Calculated properties

Calculations on gray As (R-3m) with PBE+D3 yield a bulk modulus of 56 GPa. Measurements on it find a bulk modulus of 63.1 GPa (298 K).
With AM05, we obtain for AlFe (Pm3̄m) a bulk modulus of 191 GPa. When it is measured, the bulk modulus is 152 GPa (B2).